Compound & Symmetry & Case & Functional & Result \\
\hline
BaSr2NiO4 & C2/c & 7.5 GPa & PBEsol+DMFT & largest lasting moment of a d shell in the paramagnet 1.861 μB; largest instantaneous moment of a d shell 1.909 μB \\
LaYMn2Ru2P4 & C222 & - & PBEsol+DMFT & largest lasting moment of a d shell in the paramagnet 0.393 μB; largest instantaneous moment of a d shell 1.939 μB; mass enhancement of the quasiparticles 1.293 \\